DFT results

Formula & Space group & Case & Theory & Remark & Result \\
\hline
methylated amorphous SiO2 (a model of SiOCH), with 2.8 Si-CH3 and 1.4 OH per nm², carrying the product of O-H* + RuCpEt(CO)2 → O-RuEt(CO)2* + CpH & - & reaction RuEt(CO)2* + H2 → RuH(CO)2* + C2H6, 1.45 nm² surface unit cell, gas-phase pressure of 10 Pa & transition-state theory on HSE06-D3(BJ)//r2SCAN+rVV10 & not checked against measurements; one patch of a glass that a learned potential made; the adsorbed molecule has a nearly broken bond; the slab may have a lower form & common logarithm of the net per-site reaction rate in s⁻¹ at 150 °C, competition from other reactions ignored 1.2; common logarithm of the net per-site reaction rate in s⁻¹ at 250 °C, competition from other reactions ignored 1.3; common logarithm of the net per-site reaction rate in s⁻¹ at 350 °C, competition from other reactions ignored 1.4; common logarithm of the net per-site reaction rate in s⁻¹ at 450 °C, competition from other reactions ignored 1.4 \\
O vacancy near the amorphous Al2O3/amorphous InGaZn4O7 interface & - & 0.1 Å into the amorphous Al2O3 from interface 1, total charge +2, reaction: H in the O vacancy + H on a nearby anion → the vacancy + H2 & DFT-r2SCAN & one path at one site in one model; an end point may not be fully relaxed; more than one step, with one saddle converged; not checked against measurements & energy of the transition state relative to the final state 0.18 eV \\
AgMo6Te6 & C2/m, no. 12 & r2SCAN-optimized geometry with lattice parameters b < c < a & PBEsol + Boltzmann transport with a constant relaxation time & the same calculation in r2SCAN missed its lab check on Hall coefficients for a constant mean free path; without dispersion, so weakly bound layers or chains may lie too far apart; the mean Hall coefficient's sign depends on the scattering that is assumed; so anisotropic that a polycrystal's value can lie far from the mean & ordinary RH at 295 K (low-field limit, directional average, negative if electron-like) -3.59 ×10⁻¹⁰ m³/C \\
AlMe2Cl adsorbed on fluorinated α-Al2O3(0001), with 5.1 terminal F and 5.1 bridging F per nm² & - & coverage 0.73 per nm², intact & HSE06-D3//r2SCAN+rVV10 & not checked against measurements; counts from the monomer, though the vapour can be largely dimers & adsorption energy (negative if bound) -1.79 eV \\
the gas-phase reaction Al(CH3)3 + SiF(OH)(OSiH3)2 → Al(OSiF(OSiH3)2)(CH3)2 + CH4 & - & second reactant: a molecular model of a silanol beside a fluoride; surface modeled: silica & PBE0-D3(BJ)//ωB97X-D3(BJ) & not checked against measurements & activation enthalpy at 298 K relative to the separated reactants on the singlet surface -37.5 kJ/mol \\
wurtzite GaN co-doped with Li (4.17% of cation sites) and Ti (8.33% of cation sites) & - & no applied stress, one SQS realization with cell contents Ga42Ti4Li2N48 & r2SCAN+rVV10 & - & mean Born effective charge of Ga, ⊥ c 2.69 e; mean c-axis Born effective charge of Ga 2.81 e; mean Born effective charge of Ti, ⊥ c 3.48 e; mean c-axis Born effective charge of Ti 3.87 e; mean Born effective charge of Li, ⊥ c 0.93 e; mean c-axis Born effective charge of Li 0.99 e \\
CH3C(C)CH2 on Ru(10-11) & - & - & rev-vdW-DF2 & - & net atoms-in-molecules (AIM) charge of the adsorbate -0.72 e; work function change upon adsorption at one adsorbate per 0.93 nm² -0.73 eV; highest harmonic wavenumber of the adsorbate 3007 cm^-1 \\
a-In-Ga-Zn-O (In:Ga:Zn = 3:2:1) containing an F_i defect & - & at a site where it rests at charge -1 as a fluoride ion, with F bonded to Ga at 2.04 Å, Zn at 2.22 Å, In at 2.26 Å, Fermi level at the conduction band minimum, against ½F2 & HSE06 (relaxed in HSE06) & a learned potential made the glass; not checked against measurements; one site in one model & formation energy of the defect in the -1 charge state -3.13 eV \\
bare Ge(001)-(2×1) surface, biaxial strain −3.0% & - & reaction PH3(g) → PH2* + H* (dissociative adsorption) at the two atoms of one dimer (bare Ge and bare Ge), 2.41 nm² supercell & r2SCAN+rVV10 & - & bond distance of the new P-Ge bond in the product state 2.34 Å; bond distance of the new H-Ge bond in the product state 1.54 Å \\
TaH2(a) + H(a) → TaH(a) + H2(a) on an ε-TaN(10-11) slab terminated by N atoms & - & - & harmonic transition-state theory on r2SCAN+rVV10//rev-vdW-DF2 & the same calculation in rev-vdW-DF2 missed its lab check on barriers; freeing the products takes more than this barrier; an earlier saddle may be higher; a reactant or product has no intact minimum & log10 k_fwd (s⁻¹ per site, unit coverages) at 200 °C -3.7; log10 k_fwd (s⁻¹ per site, unit coverages) at 300 °C -0.7; log10 k_fwd (s⁻¹ per site, unit coverages) at 400 °C 1.5 \\
a-InGaZnO4 at a low density of 5.24 g/cm³ & - & In atom (bonded to 6 O; 3.47 Å from the defect) at an O vacancy holding one H (charge +1; as H on metal; the missing O was bonded to 1 In, 1 Ga and 1 Zn; nearest metals Ga at 1.6 Å, Zn at 2.1 Å, In at 2.5 Å, Zn at 3.0 Å and In at 3.6 Å) & DFT-r2SCAN & not checked against measurements; a learned potential made the glass; without the cell's charged background, about 0.2 eV higher per unit of positive charge; with the core hole its sign may differ & initial-state In 1s core-level binding energy shift relative to the In average in the defect-free film -0.18 eV; ΔEB(In 1s, initial state) with respect to the same site in the defect-free cell 0.04 eV \\
the gas-phase dissociation SBr2⁺ → SBr + Br⁺ & - & - & ωB97M-V//ωB97X-D3(BJ) & not checked against measurements & reaction energy for dissociation at 0 K 4.56 eV \\
4H-SiC & P63mc & Na on C's site, 4H polytype, hexagonal (h) C site, charge +3, Na relaxed off the site, like an interstitial beside a vacancy, no free-carrier scattering, 1e20 defects/cm³ & HSE06 (partly with r2SCAN force constants) + T-matrix and Boltzmann transport & the same calculation in r2SCAN missed its lab check on dopants that give free carriers; the defect's scattering is probably a little low; from a small supercell, whose images affect the defect strongly & average inverse phonon lifetime due to defects at 2 THz 4.5 ns⁻¹; average inverse phonon lifetime due to defects at 3 THz 420 ns⁻¹; average inverse phonon lifetime due to defects at 4 THz 190 ns⁻¹; average inverse phonon lifetime due to defects at 6 THz 53 ns⁻¹; average inverse phonon lifetime due to defects at 8 THz 170 ns⁻¹; average inverse phonon lifetime due to defects at 12 THz 170 ns⁻¹ \\
[Ga(C4H4O6)(H2O)4]+ (solvent: water) & - & octahedral, singlet, ligand bound by 1 alcohol O and 1 carboxyl O, protonated at alcohol O and carboxyl O; ligand, in any protonation state: L-tartrate & B3LYP-D4/C-PCM with no outer waters & - & max. harmonic vib. freq. 3802 cm^-1 \\
Mo3Re2C & P4_132, no. 213 & r2SCAN-relaxed structure & LAK + Boltzmann transport with a constant mean free path & the same calculation in r2SCAN missed its lab check & ordinary RH (295 K, B → 0) -0.222 ×10⁻¹⁰ m³/C \\
B–O cleavage of [B(OH)3-OSiH3]⁻(aq) by OH⁻(aq) (borosilicate glass cluster model) & - & explicit solvation by 3 extra waters, 1 molar etchant, dissociative channel & ωB97M-V/C-PCM//B3LYP-D4 & this method missed its lab check; the change with temperature is unreliable; continuum solvation is poor at so high a charge & lg(k/s⁻¹) per bond from Eyring theory at 80 °C and c(etchant) = 1 mol/L 2.9 \\
the gas-phase dissociative electron attachment e⁻ + CF3CF=CH2 → CF3⁻ + CH2=CF & - & parent molecule: 2,3,3,3-tetrafluoropropene & PBE0-D3(BJ)//ωB97X-D3(BJ) & not checked against measurements & minimum energy thermochemically required for the reaction at 0 K 2.89 eV \\
W replacing Ga, plus added H, near the interface of an amorphous Al2O3 layer on amorphous InGaZnO4 & - & a-InGaZnO4 side of interface 1, d = 0.5 Å & DFT-HSE06 & one site in one model; the passivant doesn't stay bonded at the defect & net spin magnetic moment in charge state +4 0.00 μB \\
amorphous In-Zn oxide (In:Zn = 1:1) & - & O atom (bonded to 2 In and 2 Zn; 2.77 Å from the defect) at an O vacancy holding one H (charge -1; as H on metal; the missing O was bonded to 2 In and 1 Zn; nearest metals In at 1.6 Å, In at 1.8 Å, Zn at 2.3 Å, In at 3.2 Å and In at 3.3 Å) & DFT-r2SCAN & not checked against measurements; a learned potential made the glass; the structure isn't a minimum in HSE06; it may ionize in a larger cell; metals trap two of the electrons, and in HSE06 such forms are almost never as stable as charge +1; without the cell's charged background, about 0.2 eV higher per unit of positive charge; with the core hole its sign may differ & initial-state O 1s core-level binding energy shift relative to the O average in the defect-free film -0.32 eV; ΔEB(O 1s, initial state) with respect to the same site in the defect-free cell 0.13 eV \\
the reaction CHCCHCHC* → CHCCH* + CHC* on Cu(111) & - & - & r2SCAN+rVV10//rev-vdW-DF2 & the same calculation in rev-vdW-DF2 missed its lab check & barrier height from the adsorbed reactant to the transition state 1.64 eV \\
the aqueous cleavage of the Y-O bond of YF2(H2O)-OY(OH)2(H2O) (a cluster model of Y2O3) by HF2⁻ & - & 3 further explicit waters, etchant at 1 mol/L, a path on which the metal first binds the new group & r2SCAN-D4/SMD//B3LYP-D4 & this method missed its lab check; the change with temperature is unreliable; rough, as its top isn't a saddle; the metal has fewer neighbors than in many solids, so may react far more easily than its film; the metal may hold too few waters; ωB97M-V's barriers on metals are below measured ones; forms with a further bridge, which can be much lower, were left out & lg(k/s⁻¹) per bond from Eyring theory at 80 °C and c(etchant) = 1 mol/L 7.6 \\
gaseous HfOF2 & - & name: difluorooxohafnium & ωB97M-V//ωB97X-D3(BJ) & not checked against measurements & vertical IP 10.98 eV; adiabatic ionisation energy 10.18 eV; EA_vert 1.80 eV; EA_adiab 1.86 eV; negative-ion vertical detachment energy 2.01 eV \\
diamond cubic Si & Fd-3m & Te on Si's site next to interstitial Cl, charge +1, C1 but nearly Cs symmetry, local vibrational mode: the only one, mainly a stretch of Si-Cl & PBEsol at r2SCAN's lattice & may depend on the cell's size and k-points & harmonic vibrational frequency 521 cm^-1 \\
isolated slab with 4 metal-atom layers built from bulk ferroelectric Pca21 Hf0.5Zr0.5O2 in the (101) orientation & - & polar c axis, layer-by-layer Hf/Zr ordering, coverage of 3 H2O on each face with 1 H⁺ relocated from the positive to the negative face, both per 37 Å² & r2SCAN+rVV10 & not checked against measurements & average bond length of 3-fold coordinated O at the negative polar surface 2.12 Å; Bader charge averaged over O atoms bound to 3 cations on the face with negative polarization charge -1.32 e; average M–OH bond length for OH attached to 1 metal center at the P− surface 2.20 Å; mean q_Bader of OH bound to 1 cation (P− surface) -0.70 e; average cation–OH bond length for 2-fold coordinated OH on the negative polar surface 2.21 Å; ⟨q_Bader⟩ for OH coordinated by 2 cations on the negative polar face -0.71 e \\
w-AlN:La with La at 25% of cation sites, located in every other (0001) cation plane & - & Al36La12N48 cell at its equilibrium lattice parameters & DFT-PBEsol & - & ε⊥(0) relative to c at fixed strain 14.30; εzz (static, z ∥ c) at constant strain 13.46 \\
aluminum-doped tetragonal Hf0.5Zr0.5O2 (space group P42/nmc) with Al on 12.5% of its cation sites and compensating vacancies on 3.12% of its O sites & - & no applied stress, one SQS realization with cell contents Hf14Zr14Al4O62 & DFT-PBEsol & the same calculation in r2SCAN+rVV10 missed its lab check; the tetragonal cell is distorted, and is tetragonal only on average & mean static dielectric constant at fixed strain 26.2; lowest eigenvalue of the clamped static dielectric tensor 21.9; ε2^S (static, ε1^S ≤ ε2^S ≤ ε3^S, principal values) 26.6; largest principal static relative permittivity ε^S 30.0 \\
gaseous Mo(MeCp)(CO)2 & - & name: dicarbonyl(methylcyclopentadienyl)molybdenum & ωB97M-V//ωB97X-D3(BJ) & - & E_elec(S = 3/2) − E_elec(S = 1/2) 0.18 eV \\
Ta(C2H4)F4(a) → TaF4(a) + C2H4(a) at the Al-terminated Al3Ta(110) surface & - & - & rev-vdW-DF2 & this method missed its lab check & barrier height from the adsorbed reactant to the transition state 0.91 eV \\
amorphous Si3N4 with 4.3 NH2 and 4.3 NH per nm² & - & reaction [C5H9O2]* + Hf(NMe2)4 → NMe2* + [C5H9O2]Hf(NMe2)3 (Hf(NMe2)4 = tetrakis(dimethylamido)hafnium) at a full inhibitor layer of pivalic acid (bound by tBuCOOH + NH2* → C5H9O2* + NH3; 3.4 per nm²), less one molecule per cell,, 1.16 nm² cell, gas at 10 Pa & transition-state theory on optB88-vdW//r2SCAN+rVV10 & not checked against measurements; from a constrained structure, not a true saddle; its edge-sharing tetrahedra may be unusually reactive; one patch of a glass that a learned potential made; the slab has a lower form; with estimated vibrations & log10 of the first-order rate constant for reaction of the adsorbed species, in s⁻¹, at 250 °C -27.6 \\
perovskite SrTiO3 with 1 C for Ti in 4 formula units & - & stress-free, space group P1, pseudocubic axes a ≤ b ≤ c & DFT (LDA) & not checked against measurements & a 3.858 Å; cell length b 3.877 Å; lattice parameter c 3.890 Å; volume per f.u. 58.11 Å^3; mean interoctahedral B–X–B bond angle 159.0 degrees; maximum deviation from 90° of the angles between lattice vectors 2.1 degrees \\
a shorted capacitor of wurtzite Al0.67Sc0.33N (0001) between Rh(110) electrodes & - & 8 cation planes thick, ordered alloy with zigzag chains of the rarer cation, fcc Rh strained to fit the film, abrupt single-domain model & PBEsol on r2SCAN+rVV10 geometries & not checked against measurements; the electrode is strained by up to 5.0% & electric field in the film perpendicular to the interfaces (positive in the polarisation direction) -4.8 MV/cm \\
H2/Mo(110) with 2.3 preadsorbed C6H5C2H5 per nm² & - & 1.75 nm² cell, PhEt: ethylbenzene & RPBE//rev-vdW-DF2 & the same calculation in rev-vdW-DF2 missed its lab check on clean surfaces; it may split as it lands; the clean surface's cell may differ in width & change in adsorption energy relative to the clean surface (positive = weaker binding) 0.01 eV \\